At the ωB97M-V/SMD//B3LYP-D4 level, HF₂⁻-induced splitting of Ga(OH)₂(H₂O)-NHGa(OH)₂(H₂O) (GaN model cluster) at its Ga–N bond under aqueous conditions (3 additional explicit waters, etchant concentration 1 mol/L, via initial coordination of the entering group to the metal) (remark: this method missed its lab check; the metal has fewer neighbors than in many solids, so may react far more easily than its film; the metal may hold too few waters; ωB97M-V's barriers on metals are below measured ones; forms with a further bridge, which can be much lower, were left out) shows an overall free-energy barrier ΔG‡ (25 °C, largest climb from the reactants or any earlier minimum) of 56.9 kJ mol⁻¹ and a common logarithm of the transition-state theory (TST) rate per bond per second in 1 molar etchant at 25 °C of 2.8.
According to ωB97X-D3(BJ), the gas-phase conversion of SiH₂(OCH₃)₂ to SiH₃OCH₃ via protonolysis by H₂ with release of CH₃OH has a newly formed Si–H bond distance in product 1 of 1.48 Å, a Mayer bond index for the Si-H bond formed in the first product of 0.96, a Hirshfeld partial charge on the Si atom of the first product of 0.38 e, a H-O distance (new bond, second product) of 0.96 Å and a Mayer bond index for the H-O bond formed in the second product of 0.98.
At the rev-vdW-DF2 level, the band of the rock of CH3 bonded to Si (the highest in wavenumber of 3 such; 3 modes per cell) at the reacting site after the step O-H* + SiMe3(NMe2) → O-SiMe3* + HNMe2 on amorphous InGaZnO₄ with 6.9 OH/nm² (1.2 nm² surface cell) (remark: such values missed their lab check in r2SCAN+rVV10; one small patch, and a learned potential made the glass; the product may have lower forms) shows an ω_harm (intensity-weighted mean) of 827 cm^-1.
According to B3LYP-D4/C-PCM with no outer waters, the [Zr(C₇H₄O₃)(H₂O)₆]2+ cation in aqueous media (square antiprismatic, singlet, ligand bound by 1 carboxyl O and 1 phenolic O; ligand, in any protonation state: salicylate) has an O–H bond length of the H with the most positive partial charge of 0.972 Å, a zero-point vibrational energy of 649.0 kJ mol⁻¹ and a coordination number of Zr of 8.
At the ωB97M-V//r2SCAN+rVV10 level, the reaction Zr(OiPr)4* → Zr(OiPr)4(g) at the added Zr atom (originally bonded to 6 F) on β-ZrF₄(100) decorated with a single ZrF₄ unit (1.54 nm² supercell) (remark: not checked against measurements; a state may be metastable) shows an energy cost of releasing the etch product from the surface into the gas phase of 3.42 eV.
At the ωB97X-D3(BJ) level, the gas-phase formation of Co(SiCl₃)(CO)₃ and SiCl₃CH₂CHCH₂ from Co(CH₂CHCH₂)(CO)₃ and Si₂Cl₆ by silylation shows a newly formed Co–Si bond distance in product 1 of 2.15 Å, a Mayer bond index for the Co-Si bond formed in the first product of 0.94 and a Hirshfeld partial charge on the Co atom of the first product of -0.11 e.
At the ωB97M-V/SMD//B3LYP-D4 with no outer waters and a literature proton hydration energy level, H⁺ release from [Hg(C₂H₃N₃)(H₂O)₅]²⁺ yielding [Hg(C₂H₃N₃)(OH)(H₂O)]⁺ + 3 H₂O in water (ligand, in any protonation state: 1,2,4-triazole) (remark: this method missed its lab check; the method's mean absolute error on like measurements is 4.1 log units) shows a negative base-10 logarithm of the acid dissociation constant at 25 °C of -5.5 and a standard reaction Gibbs energy at 25 °C of -31.4 kJ mol⁻¹.
According to BEEF-vdW on rescaled rev-vdW-DF2 geometries, inward diffusion of N at the Ni/Si-terminated NiSi(010) surface (axes b < a < c, 1.7 N atoms/nm², from its most stable site up to 2.15 Å deep to that 2.15 to 4.3 Å deep) (remark: not checked against measurements; a host atom moved far off its site; metastable, as a structure with a displaced host atom lies lower; the saddle leads to a state with a displaced host atom; not the effective barrier, as the route passes a lower minimum that would trap the atom) has a saddle-point energy relative to the initial site, ZPE not included of 0.95 eV.
According to DFT-HSE06, Hf on Al's site next to a vacancy of N in wurtzite AlN in P63mc (charge -1, spin 1/2, about C1 symmetry, nucleus: Al with 4 N at 1.87 to 1.90 Å, 5.3 Å from the atom with the most spin) (remark: the isotropic part lacks core polarization) has a principal ²⁷Al hyperfine coupling of smallest magnitude of 26.7 MHz, a principal ²⁷Al hyperfine coupling of second-largest magnitude of 26.8 MHz and a largest-magnitude principal value of the ²⁷Al hyperfine tensor of 32.1 MHz.
According to r2SCAN with HSE06 band edges, Ca on Ga's site in Ga3AlP4 in P-43m (an ordered alloy) (remark: this method missed its lab check on levels) has a zero-phonon line for electron capture in charge state 0 of 1.91 eV, a reorganisation energy λ for electron capture by a centre of charge 0 of 0.21 eV, an average phonon energy ⟨ħω⟩ for electron trapping at a defect of charge 0 of 28 meV, a lower bound on the Huang–Rhys factor S for electron capture in charge state 0 of 7.6, a classical electron capture barrier ΔEb (initial charge 0) of 3.38 eV and a photoluminescence linewidth at room temperature for recombination of a conduction-band electron with the defect in charge state 0 of 0.26 eV.
At the DFT-HSE06 level, an O vacancy with an extra NH near the interface between amorphous InGaZnO₄ and its amorphous SiO₂ overlayer (structural model 2) (2.3 Å deep in a-InGaZnO₄, measured from interface 1) (remark: one site in one model; the defect moves or rebonds away from this site; an unsure charge correction; a lower structure may be missing; the passivant doesn't stay bonded at the defect; includes a wider rearrangement of the stack; not checked against measurements) shows a ΔE of passivation exchanging atoms with molecular N₂ and H₂ (negative means exothermic), EF = midgap of amorphous InGaZnO₄ of 1.16 eV and a passivation energy by reaction with NH₃ and release of H₂, negative if exothermic, Fermi level at midgap of amorphous InGaZnO₄ of 2.27 eV.
At the r2SCAN with a full core hole level, an O atom (neighbours Ga at 1.94 Å (which has 4 O), Ga at 1.97 Å (5 O), In at 2.04 Å (4 O)) in a-In-Ga-O (cation ratio In:Ga = 1:1) (pristine, quenched model 7, 1 eV broadening, energies calibrated against the measured ZnO peak) (remark: such values missed their lab check; a learned potential made the glass) shows an O K-edge XANES onset energy at σ = 0.25 Mb of 530.77 eV, an absorption-weighted mean photon energy ⟨E⟩ at the O K edge from 528 to 548 eV of 538.77 eV, a position of the 1st of 3 absorption peaks at the O K edge of 534.7 eV, an E_peak (O K-edge XAS, 2nd of 3 peaks) of 537.6 eV and a photon energy at the 3rd of 3 O K-edge absorption maxima of 541.1 eV.
At the DFT-PBEsol level, the 8-formula-unit BaZrO₃ perovskite supercell with 1 Ge substituted for Zr (fully relaxed, space group C2/m, pseudocubic a ≤ b ≤ c, single-domain response at constant strain, 0 K) (remark: the same calculation in r2SCAN+rVV10 missed its lab check; its symmetry isn't settled) shows an average total (electronic + ionic) dielectric constant of 54.6, a static dielectric tensor component εaa of 53.7, an εb(0) of 55.0 and a static permittivity parallel to the c axis of 55.0.
At the DFT-HSE06 level, zinc on the hafnium site near the interface of a-HfO₂ on a-InGaZn₄O₇ (1.1 Å inside a-HfO₂ from interface #2, 6 oxygen neighbours, Fermi level at the amorphous InGaZn₄O₇ VBM, relative to bulk hcp Zn and hcp Hf) (remark: one site in one model; a hybrid's energy for a metal is a doubtful reference; not checked against measurements) shows a formation energy (q = 0) of 8.74 eV and a formation energy (q = -1) of 10.25 eV.
According to DFT-r2SCAN, H interstitial near the Al₂O₃–Ge(001) interface (0.2 Å into the Ge from interface 1, the upper (001) face of Ge against Al2O3, bonded to 1 O at charge +1, bonded to 1 Ge at charge -1) (remark: one site in one model; one charge is only metastable; not converged with the cell's size; its depth differs with its charge; the same calculation in HSE06 missed its lab check) has a thermodynamic charge-state transition energy (+1/0) from the top of the germanium valence band of 1.36 eV.
At the DFT-HSE06 level, H_i defect in amorphous Sn-Zn oxide, cation ratio Sn:Zn = 1:2 (154-atom cell, configuration 4, Fermi energy at the conduction band edge, ½H₂ reference) (remark: a learned potential made the glass; not checked against measurements; includes a lasting rearrangement of the glass) shows a most-stable-site formation energy (charge -1, OH plus two adjacent trapped electrons) of 0.20 eV.
At the DFT-r2SCAN level, oxygen interstitial near the interface between orthorhombic HfO₂(100) and amorphous SiO₂ (1.2 Å from interface 1 in a-SiO₂, bonded to 2 O for q = +2 and to 1 Hf + 1 Si for q = -2) (remark: one site in one model; not converged with the cell's size; the same calculation in HSE06 missed its lab check) shows a CTL (0/-2) relative to the o-HfO₂ VBM of 1.67 eV.
At the DFT-HSE06 level, a near-interface interstitial O atom in the HfO₂-on-GaN(0001) stack (0.5 Å into the GaN from interface 1, the Ga face, (0001), of GaN against HfO2, bonded to 4 Ga at charge +1, bonded to 1 Ga + 1 Hf + 1 N at charge 0, Fermi level at the VBM of GaN, against O2 molecules) (remark: one site in one model; includes a wider rearrangement of the stack; the defect moves or rebonds away from this site; its depth differs with its charge; not checked against measurements) shows a formation energy (q = +1) of -0.76 eV.
At the DFT-HSE06 level, Ga on Si's site near the interface of Si3N4 on the polar faces of Al0.25Ga0.75N (2.8 Å into the amorphous Si3N4 from interface 2, the N face, (000-1), of Al0.25Ga0.75N against Si3N4, at a site bonded to 4 N) (remark: one site in one model; a metastable level; not converged with the cell's size; this method missed its lab check) shows an Et − Ev (0/-1), Al₀.₂₅Ga₀.₇₅N of 1.49 eV, a distance below the Al₀.₂₅Ga₀.₇₅N CBM of the Fermi level at which charge states 0 and -1 have equal formation energy of 2.23 eV, a 0/-1 trap level above the valence band edge of amorphous Si₃N₄ of 0.89 eV and an EC − Et (0/-1, a-Si₃N₄) of 3.56 eV.
According to HISS, the Si self-interstitial (Siᵢ) in β-silicon carbide (M_tot = 1 μ_B at q = +3, M_tot = 2 μ_B at q = +2) (remark: the spin is unsure; depends on the cell's size; from an extrapolated curve; such barriers missed their lab check, and real ones can be far lower) has a classical thermal barrier for electron capture from the 1D configuration-coordinate model, starting charge state +3 of 0.35 eV.
According to ωB97M-V/SMD//B3LYP-D4, the aqueous cleavage of the Si-N bond of Si(OSiH3)(NH2)2-NHSiH3 (a cluster model of silicon oxynitride) by HO2⁻ (keeping its O-O bond) (1 M etchant, 3 more waters treated explicitly, associative channel) (remark: this method missed its lab check) has an electronic energy ΔE of the product complex referenced to the free reactants of -63.3 kJ mol⁻¹.
According to r2SCAN on r2SCAN+rVV10 geometries, a surface Pd atom (bonded to 9 Pd, and to 2 C of the adsorbate; 0.1 Å above the adsorbate-free surface's top heavy atom; one of 2 alike) beside reacted MgCp2 (split into C5H5Mg (on Pd) and C5H5 (on Pd)) on clean Pd(111) (surface coverage 0.95 nm⁻²) (remark: other products may be lower) has a ground-state Bader charge of Pd of 0.08 e and a final-state partial charge on Pd from Bader analysis, including the charge of the core hole of 0.24 e.
According to RPBE//rev-vdW-DF2, N₂H₄(ad) on a Mo(110) slab preloaded with 2.3 acac ligands per nm² (1.75 nm² cell, acac: acetylacetonate) (remark: the same calculation in rev-vdW-DF2 missed its lab check on clean surfaces; the layer has a lower arrangement that the search missed) has an adsorption energy E_ads (negative = bound) of -0.59 eV.
According to HSE06-D3(BJ)//r2SCAN+rVV10, a neutral Ge atom on C's site in clean C(001)-2×1 (diamond) (1.01 nm² supercell) (remark: r2SCAN+rVV10 missed its lab check; includes a rearrangement of the surface) has an E(top layer) − E(layer 9) of -5.38 eV and a layer-9-to-layer-3 segregation energy, beneath-dimer-row position, negative values favour segregation of -1.03 eV.